Simulation summary

Na2Cd2SSe2 [C2/m]
functional: optB88-vdW
hole effective mass (harmonic mean over directions): 0.476 m₀

Zr3MoPd2Si3 [#38]
functional: PET-OMat-S (machine-learned potential)
lowest ω_opt(Γ) (< 0 if imaginary): 112.9 1/cm

MgAl2B6 [#191]
functional: optB86b-vdW
atomic volume: 8.8 Å³/atom

Pb6S2TeSe3 [#38]
functional: r2SCAN meta-GGA
remark: doubtful: the cell and its end members may not have kept one structure
mixing energy relative to Pb3SSe2 and Pb3STe2 in the I4/mmm structure: 12.71 meV/atom

ScTiB4 [#71]
functional: HSE06 hybrid DFT
atomic volume: 9.1 Å³/atom

BaAgZn2Ga [Imm2]
functional: DFT (PBEsol)
E_f: -0.25 eV atom⁻¹

Mn2SnSe4 [P2/m]
functional: DFT (PBEsol)
remark: doubtful: it relaxed to a cell whose proportions differ from the given one's by over 8%
magnetization M: 0.00 μ_B/atom

K2AlGaS4 [C2]
functional: PET-OMAD-S (machine-learned potential)
atomic volume: 26.1 Å³/atom

Mg2Mn3O8 [#186]
functional: DFT (PBEsol)
remark: doubtful: the cells may differ in a second way, such as a distortion that only some of them made, so their differences needn't come from the stated change
E_f: -2.08 eV atom⁻¹

spinel CdRh2O4
functional: DFT (PBEsol)
computed band gap: 0.75 eV

Cu2SiS3 [Cmc21]
functional: HSE06 hybrid DFT
lowest ω_opt(Γ) (< 0 if imaginary): 64.99 1/cm

La2Cu2In [#71]
functional: HSE06 hybrid DFT
E_f: -0.38 eV atom⁻¹

W [Pm-3n]
functional: GFN1-xTB (tight binding)
lowest ω_opt(Γ) (< 0 if imaginary): 45.22 1/cm

Cd2ZnSeTe2 [Imm2]
functional: PET-OMAD-S (machine-learned potential)
atomic volume: 30.0 Å³/atom

Au2In3Ag [#115]
functional: HSE06 hybrid DFT
remark: without LO-TO splitting
highest Γ-point phonon frequency: 152 1/cm

Sr2PdPtSb2 [#7]
functional: MACE-MPA-0 (machine-learned potential)
atomic volume: 27.6 Å³/atom

MoO2 [#160]
functional: optB88-vdW
computed lowest direct band-gap energy E_dir: 1.360 eV

Cu2Ag2SnSb [#99]
functional: DFT-LDA
density of states N(E) averaged over approximately E_F ± 0.2 eV: 0.290 states/eV per atom

Sr2InO3Cl [P4/nmm], on the lattice of Ba2InO3Cl
functional: r2SCAN+D3(BJ)
remark: without LO-TO splitting
highest Γ-point phonon frequency: 617 1/cm

Cd2HgS3 [#186]
functional: vdW-DF-cx
remark: doubtful: it includes the strain energy of another functional's geometry
E_f: -0.60 eV atom⁻¹

Ta3TiC2 [#164]
functional: MACE-MPA-0 (machine-learned potential)
bulk modulus: 240 GPa

BaAu2SnTe2Se2 [C2]
functional: rSCAN
computed lowest direct band-gap energy E_dir: 1.001 eV

BaCo2B2 [I4/mmm]
functional: MS2
density of states N(E) averaged over approximately E_F ± 0.2 eV: 0.333 states/eV per atom

MgLaScIn [#216]
functional: AM05
lowest ω_opt(Γ) (< 0 if imaginary): 123.8 1/cm

AuO2F6 [P-1], at 1 GPa
functional: vdW-DF-C09
computed band gap: 0.34 eV

NbTaSi2C4 [P3m1], -0.8% uniaxial strain along [11-20]
functional: DFT (PBEsol)
remark: without LO-TO splitting
highest Γ-point phonon frequency: 720 1/cm

Sr2Ag [#58], P = 1 GPa
functional: DFT (PBEsol)
density of states N(E) averaged over approximately E_F ± 0.2 eV: 0.692 states/eV per atom

Ag2CuSbS4 [I-42m]
functional: r2SCAN meta-GGA
atomic volume: 22.4 Å³/atom

ScGaSb2S6 [#6]
functional: DFT (PBEsol)
density ρ: 3.846 g/cm3
average nearest-neighbor distance: 2.458 Å
unit-cell parameter a: 6.252 Å
cell length b: 3.646 Å
lattice constant c: 10.86 Å
avg. NN distance at the Sb site (6 neighbors): 2.801 Å

Zn2Mg2SeTe3 [#160], -2% [11-20] uniaxial strain
functional: GW (G0W0@r2SCAN)
computed band gap: 2.72 eV

Bi2SbAsSe2Te4 [Pm]
functional: DFT-LDA
Hill shear modulus: 23.49 GPa
Young's modulus (Voigt–Reuss–Hill average): 58.54 GPa
highest phonon frequency at q = 0 for the cell used in the calculation: 181.7 1/cm
ν (Hill average): 0.246

Ti3S3Se2Te [R3], +1.2% uniaxial strain along [0001]
functional: rVV10
remark: without LO-TO splitting
highest Γ-point phonon frequency: 339 1/cm